formula & space group & case & theory & result \\
\hline
cubic C & Fd-3m & indium on a lattice site (In_{C}), charge 0, spin 1/2, about C3v symmetry, nucleus: C with 4 C at 1.49 to 1.56 Å, 1.49 Å from the atom with the most spin, mean of 3 alike & HSE06 hybrid DFT & ¹³C Fermi contact term a -17.5 MHz; ¹³C anisotropic hyperfine parameter b (A∥ = a + 2b) 2.32 MHz; net spin within the atom's Voronoi cell 0.006 electrons; PAW-sphere s spin population of the atom -0.002 electrons; local p-channel spin population (PAW-sphere projection) -0.002 electrons \\
4H-SiC & P63mc & F on C's site next to Ge on Si's site, 4H polytype, charge 0, spin 1/2, on the hexagonal site of Si and the quasi-cubic site of C, about C1 symmetry, nucleus: C with 4 Si at 1.83 to 1.88 Å, 1.83 Å from the atom with the most spin & DD-PBE0 on HSE06 geometries & ¹³C Fermi contact term a 24.8 MHz; ¹³C anisotropic hyperfine parameter b (A∥ = a + 2b) 2.47 MHz; net spin within the atom's Voronoi cell 0.033 electrons \\